DFT (r2SCAN) gives Ag2CuSi (P4/mmm, no. 123) a density ρ of 8.323 g/cm^3, a mean nearest-neighbour (NN) spacing of 2.722 angstrom, a unit-cell parameter a of 3.314 angstrom, a unit cell dimension c of 5.584 angstrom and a ⟨dNN⟩ (Ag site, 13-fold coordination) of 2.873 angstrom.
DFT (r2SCAN) predicts that MgO (P42/mnm, no. 136) has a density ρ of 2.711 g/cm^3, a mean nearest-neighbour (NN) spacing of 1.951 angstrom, a unit-cell parameter a of 5.499 angstrom, a unit cell dimension c of 3.267 angstrom and a ⟨dNN⟩ (O site, 4-fold coordination) of 1.973 angstrom. Experimentally, MgO (periclase, Fm-3m) has a density of 3.56 g/cm³.
DFT (r2SCAN) predicts that CrMoNi10 (I4/mmm, no. 139) (remark: doubtful) has a density ρ of 9.213 g/cm^3, a mean nearest-neighbour (NN) spacing of 2.462 angstrom, a unit-cell parameter a of 3.523 angstrom, a unit cell dimension c of 21.34 angstrom, an average distance from Cr to its 12 nearest neighbors of 2.559 angstrom and an average distance from Mo to its 12 nearest neighbors of 2.559 angstrom.
DFT (r2SCAN) gives Ti3Cr2 (R-3m) a density ρ of 5.654 g/cm^3, a mean nearest-neighbour (NN) spacing of 2.476 angstrom, a unit-cell parameter a of 4.344 angstrom, a unit cell dimension c of 13.35 angstrom and a ⟨dNN⟩ (Cr site, 8-fold coordination) of 2.600 angstrom.
DFT (r2SCAN) predicts that Ta5V3W2Ru2 (I4mm, no. 107) has a density ρ of 14.37 g/cm^3, a mean nearest-neighbour (NN) spacing of 2.699 angstrom, a unit-cell parameter a of 4.434 angstrom, a unit cell dimension c of 19.13 angstrom, an average distance from Ta to its 14 nearest neighbors of 2.922 angstrom and an average distance from V to its 14 nearest neighbors of 2.903 angstrom.
DFT (r2SCAN) gives Ga5P2As2Sb (I-4m2) a density ρ of 4.963 g/cm^3, a mean nearest-neighbour (NN) spacing of 2.435 angstrom, a unit-cell parameter a of 4.013 angstrom, a unit cell dimension c of 28.35 angstrom and a ⟨dNN⟩ (Ga site, 4-fold coordination) of 2.458 angstrom.
DFT (r2SCAN) gives SrCaPt2Ge2Si4 (Amm2, no. 38) a density ρ of 6.848 g/cm^3, a mean nearest-neighbour (NN) spacing of 2.585 angstrom, a unit-cell parameter a of 6.126 angstrom, a b-axis lattice constant of 6.125 angstrom, a unit cell dimension c of 10.02 angstrom and an average distance from Ca to its 17 nearest neighbors of 3.321 angstrom.
DFT (r2SCAN) predicts that BaLa2S4 (Fd-3m) has a density ρ of 3.817 g/cm^3, a mean nearest-neighbour (NN) spacing of 2.924 angstrom, a unit-cell parameter a of 12.37 angstrom and an average distance from S to its 4 nearest neighbors of 2.936 angstrom. Experiment gives BaLa2S4 (Th3P4 type, I-43d) a density of 5.09 g/cm³ (X-ray density).
DFT (r2SCAN) predicts that Al3BP4 (R3m, no. 160) has a density ρ of 2.432 g/cm^3, a mean nearest-neighbour (NN) spacing of 2.221 angstrom, a unit-cell parameter a of 3.718 angstrom, a unit cell dimension c of 36.91 angstrom and a P-site bond distance averaged over the first neighbor shell of 2.282 angstrom.
hybrid DFT (HSE06) gives NaAgPtH6 (P312, no. 149) a density ρ of 5.242 g/cm^3, a mean nearest-neighbour (NN) spacing of 1.776 angstrom, a unit-cell parameter a of 5.017 angstrom, a unit cell dimension c of 4.823 angstrom and a H-site bond distance averaged over the first neighbor shell of 1.644 angstrom.
DFT-PBEsol predicts that VNbSiGe (Pmm2, no. 25) has a density ρ of 6.830 g/cm^3, a mean nearest-neighbour (NN) spacing of 2.594 angstrom, a unit-cell parameter a of 3.088 angstrom, a b-axis lattice constant of 3.988 angstrom, a unit cell dimension c of 4.829 angstrom and a ⟨dNN⟩ (V site, 12-fold coordination) of 2.763 angstrom.
rVV10 gives Cd5HgS4Se2 (C2, no. 5) a density ρ of 6.007 g/cm^3, a mean nearest-neighbour (NN) spacing of 2.538 angstrom, a unit-cell parameter a of 20.59 angstrom, a b-axis lattice constant of 4.090 angstrom, a unit cell dimension c of 7.261 angstrom and a β (conventional cell) of 108.5 °.